B3LYP-D4/C-PCM with no outer waters run on aqueous-phase [Ru(C6H8N3O2)(H2O)3]2+, octahedral, doublet, ligand bound by 1 amine N, 1 carboxyl O and 1 ring N, protonated at ring N; ligand, in any protonation state: L-histidinate finished: largest harmonic wavenumber = 3800 1/cm
B3LYP-D4/C-PCM with no outer waters run on aqueous [GaI(H2O)5]²⁺, octahedral, singlet finished: largest harmonic wavenumber = 3798 1/cm
B3LYP-D4/C-PCM with no outer waters run on aqueous-phase [HfCl(OH)(H2O)6]2+, dodecahedral, singlet finished: largest harmonic wavenumber = 3819 1/cm
B3LYP-D4/C-PCM with no outer waters run on [Cu(H2PO4)(H2O)3](aq), roughly tetrahedral, singlet, ligand bound by 1 phosphoryl O, protonated at phosphoryl O ×2; ligand, in any protonation state: phosphate finished: largest harmonic wavenumber = 3821 1/cm
B3LYP-D4/C-PCM with no outer waters run on aqueous [Bi(NH3)(OH)(H2O)5]²⁺, distorted pentagonal bipyramidal, singlet finished: largest harmonic wavenumber = 3846 1/cm
B3LYP-D4/C-PCM with no outer waters run on [Sr(C2O4)(H2O)6](aq), square antiprismatic, singlet, ligand bound by 2 carboxyl O; ligand, in any protonation state: oxalate finished: largest harmonic wavenumber = 3850 1/cm
B3LYP-D4/C-PCM with no outer waters run on [Ru(C4H5NO4)(H2O)3]+ in water, octahedral, doublet, ligand bound by 1 amine N and 2 carboxyl O; ligand, in any protonation state: iminodiacetate finished: largest harmonic wavenumber = 3797 1/cm
B3LYP-D4/C-PCM with no outer waters run on Cu(CN)3²⁻ (aq), trigonal planar, singlet, ligand bound by 3 C; ligand, in any protonation state: cyanide finished: largest harmonic wavenumber = 2201 1/cm
B3LYP-D4/C-PCM with no outer waters run on aqueous [Ga(C4H5NO4)(H2O)3]⁺, octahedral, singlet, ligand bound by 1 amine N and 2 carboxyl O; ligand, in any protonation state: iminodiacetate finished: largest harmonic wavenumber = 3793 1/cm
B3LYP-D4/C-PCM with no outer waters run on aqueous [VCl(OH)3(H2O)]⁻, trigonal bipyramidal, triplet finished: largest harmonic wavenumber = 3821 1/cm
B3LYP-D4/C-PCM with no outer waters run on [CoI(H2O)5]+ in water, octahedral, quartet finished: largest harmonic wavenumber = 3827 1/cm
B3LYP-D4/C-PCM with no outer waters run on aqueous [Co(HO2)(H2O)5]⁺, octahedral, quartet, ligand bound by 1 O, protonated at O; ligand, in any protonation state: peroxide finished: largest harmonic wavenumber = 3831 1/cm
B3LYP-D4/C-PCM with no outer waters run on aqueous C10H15N2O8⁻ ion, singlet, protonated at amine N ×2 and carboxyl O; ligand, in any protonation state: ethylenediaminetetraacetate finished: largest harmonic wavenumber = 3685 1/cm
B3LYP-D4/C-PCM with no outer waters run on [Ge(HO2)(OH)3(H2O)](aq), trigonal bipyramidal, singlet, ligand bound by 1 O, protonated at O; ligand, in any protonation state: peroxide finished: largest harmonic wavenumber = 3813 1/cm
B3LYP-D4/C-PCM with no outer waters run on [Si(C2H2O3)(OH)3]⁻(aq), trigonal bipyramidal, singlet, ligand bound by 1 alcohol O and 1 carboxyl O; ligand, in any protonation state: glycolate finished: largest harmonic wavenumber = 3839 1/cm
B3LYP-D4/C-PCM with no outer waters run on [PdCl(OH)(H2O)2](aq), square planar, singlet finished: largest harmonic wavenumber = 3796 1/cm
B3LYP-D4/C-PCM with no outer waters run on aqueous [Au(NO3)(H2O)], linear, singlet, ligand bound by 1 O; ligand, in any protonation state: nitrate finished: largest harmonic wavenumber = 3774 1/cm
B3LYP-D4/C-PCM with no outer waters run on [Ag(C5H7O2)(H2O)](aq), linear, singlet, ligand bound by 1 C; ligand, in any protonation state: acetylacetonate finished: largest harmonic wavenumber = 3817 1/cm
B3LYP-D4/C-PCM with no outer waters run on aqueous-phase [MoF(H2O)5]2+, octahedral, quartet finished: largest harmonic wavenumber = 3796 1/cm
B3LYP-D4/C-PCM with no outer waters run on aqueous [Ni(C2H2N3)(H2O)5]⁺, octahedral, triplet, ligand bound by 1 ring N; ligand, in any protonation state: 1,2,4-triazole finished: largest harmonic wavenumber = 3825 1/cm
B3LYP-D4/C-PCM with no outer waters run on aqueous-phase [Zr(C4H4O6)(H2O)6]2+, square antiprismatic, singlet, ligand bound by 1 alcohol O and 1 carboxyl O, protonated at alcohol O and carboxyl O; ligand, in any protonation state: L-tartrate finished: largest harmonic wavenumber = 3828 1/cm
B3LYP-D4/C-PCM with no outer waters run on aqueous C7H4NO4⁻, singlet, protonated at ring N; ligand, in any protonation state: dipicolinate finished: largest harmonic wavenumber = 3425 1/cm
B3LYP-D4/C-PCM with no outer waters run on [RuO2F(OH)(H2O)](aq), trigonal bipyramidal, triplet finished: largest harmonic wavenumber = 3769 1/cm
B3LYP-D4/C-PCM with no outer waters run on [Cu(C3H4N2)(OH)](aq), linear, singlet, ligand bound by 1 ring N, protonated at ring N; ligand, in any protonation state: imidazole finished: largest harmonic wavenumber = 3799 1/cm
B3LYP-D4/C-PCM with no outer waters run on aqueous C4H6O4, singlet, protonated at carboxyl O ×2; ligand, in any protonation state: succinate finished: largest harmonic wavenumber = 3697 1/cm
B3LYP-D4/C-PCM with no outer waters run on [Cu(C3H6NO2)(H2O)4]+ in water, octahedral, doublet, ligand bound by 1 amine N and 1 carboxyl O; ligand, in any protonation state: L-alaninate finished: largest harmonic wavenumber = 3846 1/cm
B3LYP-D4/C-PCM with no outer waters run on [PtCl2(H2O)2](aq), square planar, singlet finished: largest harmonic wavenumber = 3762 1/cm
B3LYP-D4/C-PCM with no outer waters run on aqueous [Zn(CH2N5)(H2O)5]⁺, octahedral, singlet, ligand bound by 1 ring N; ligand, in any protonation state: 5-aminotetrazolate finished: largest harmonic wavenumber = 3828 1/cm
B3LYP-D4/C-PCM with no outer waters run on [In(C6H4O2)(H2O)4]+ in water, octahedral, singlet, ligand bound by 2 phenolic O; ligand, in any protonation state: catecholate finished: largest harmonic wavenumber = 3804 1/cm
B3LYP-D4/C-PCM with no outer waters run on [Mn(NH2OH)(OH)(H2O)4]+ in water, octahedral, sextet, ligand bound by 1 amine N, protonated at O on N; ligand, in any protonation state: hydroxylamine finished: largest harmonic wavenumber = 3833 1/cm
B3LYP-D4/C-PCM with no outer waters run on [Ta(O2)3(H2O)2]⁻(aq), distorted dodecahedral, singlet, ligand bound by 6 O; ligand, in any protonation state: peroxide finished: largest harmonic wavenumber = 3826 1/cm
B3LYP-D4/C-PCM with no outer waters run on [Ru(C3H2O4)2(H2O)2]⁻(aq), octahedral, doublet, ligand bound by 4 carboxyl O; ligand, in any protonation state: malonate finished: largest harmonic wavenumber = 3795 1/cm